Simulation summary

Q: What does r2SCAN give for CdTe in F-43m (in tension along [100], other stresses relaxed)?
A: The transverse strain ε_[010] under an applied tensile strain of 15% is -5.3 %, the transverse strain ε_[010] under an applied tensile strain of 17.5% is -6.0 %, the transverse strain ε_[010] under an applied tensile strain of 20% is -6.6 %, the transverse strain ε_[010] under an applied tensile strain of 22.5% is -7.2 %, the transverse strain ε_[010] under an applied tensile strain of 25% is -7.7 % and the transverse strain ε_[010] under an applied tensile strain of 27.5% is -8.2 %.

Task: estimate the r2SCAN result for germanium in Fd-3m, cubic (uniaxial tension along [100] superimposed on a constant hydrostatic pressure of 8 GPa, other stress components relaxed, stress and strain relative to the hydrostatic state) (remark: past the first instability in r2SCAN).
Answer: transverse strain ε_[010] under an applied tensile strain of 22.5% -5.3 %, transverse strain ε_[010] under an applied tensile strain of 23.5% -5.7 %, transverse strain ε_[010] under an applied tensile strain of 25% -6.2 % and transverse strain ε_[010] under an applied tensile strain of 27.5% -7.5 %

Task: estimate the r2SCAN result for an ordered alloy with Ti on 1 of 16 Si sites in silicon in Fd-3m, cubic (charge-neutral Si15Ti cell with F-43m symmetry, under [111] uniaxial tensile stress, remaining stresses zero).
Answer: transverse strain ε⊥ orthogonal to [1-10] and the load under an applied tensile strain of 15% -2.8 %, transverse strain ε⊥ orthogonal to [1-10] and the load under an applied tensile strain of 17.5% -3.1 %, transverse strain ε⊥ orthogonal to [1-10] and the load under an applied tensile strain of 18.4% -3.3 %, transverse strain ε⊥ orthogonal to [1-10] and the load under an applied tensile strain of 20% -3.5 % and transverse strain ε⊥ orthogonal to [1-10] and the load under an applied tensile strain of 22.5% -3.5 %

Task: estimate the r2SCAN result for boron nitride in F-43m, cubic (under [110] uniaxial tensile stress) (remark: past the first instability in r2SCAN).
Answer: transverse strain ε⊥ orthogonal to [001] and the load under an applied tensile strain of 15% -0.2 %, transverse strain ε⊥ orthogonal to [001] and the load under an applied tensile strain of 17.5% -0.3 %, transverse strain ε⊥ orthogonal to [001] and the load under an applied tensile strain of 20% -0.3 %, transverse strain ε⊥ orthogonal to [001] and the load under an applied tensile strain of 22.5% -0.4 %, transverse strain ε⊥ orthogonal to [001] and the load under an applied tensile strain of 25% -0.5 % and transverse strain ε⊥ orthogonal to [001] and the load under an applied tensile strain of 27.5% -0.5 %

Task: estimate the r2SCAN result for gallium arsenide in F-43m, cubic (stretched along [111] with all other stress components relaxed to a constant 2 GPa hydrostatic tension, stress and strain in excess of their hydrostatic values).
Answer: transverse strain ε⊥ orthogonal to [1-10] and the load under an applied tensile strain of 13.8% -1.0 %, transverse strain ε⊥ orthogonal to [1-10] and the load under an applied tensile strain of 15% -1.0 % and transverse strain ε⊥ orthogonal to [1-10] and the load under an applied tensile strain of 17.5% -0.9 %

Task: estimate the r2SCAN result for silica in P3_121, trigonal (α-quartz polymorph, unconfined uniaxial compression parallel to [0001]).
Answer: lateral strain in the [2-1-10] direction at 0.8% axial compression 0.1 %, lateral strain in the [2-1-10] direction at 2% axial compression 0.3 %, lateral strain in the [2-1-10] direction at 4% axial compression 0.7 %, lateral strain in the [2-1-10] direction at 6% axial compression 1.3 %, lateral strain in the [2-1-10] direction at 8% axial compression 2.1 % and lateral strain in the [2-1-10] direction at 10% axial compression 3.0 %

Q: What does r2SCAN give for tungsten disilicide in I4/mmm, tetragonal (C11b structure, uniaxial compression along [001], all other stress components relaxed)?
A: The lateral strain in the [100] direction at 0.8% axial compression is 0.1 %, the lateral strain in the [100] direction at 2% axial compression is 0.3 %, the lateral strain in the [100] direction at 4% axial compression is 0.7 %, the lateral strain in the [100] direction at 6% axial compression is 1.1 %, the lateral strain in the [100] direction at 8% axial compression is 1.5 % and the lateral strain in the [100] direction at 10% axial compression is 2.0 %.

Task: estimate the r2SCAN result for titanium nitride in Fm-3m, cubic (under [100] uniaxial tensile stress).
Answer: transverse strain ε_[010] under an applied tensile strain of 1% -0.2 %, transverse strain ε_[010] under an applied tensile strain of 2.5% -0.4 %, transverse strain ε_[010] under an applied tensile strain of 5% -0.8 % and transverse strain ε_[010] under an applied tensile strain of 7.5% -1.1 %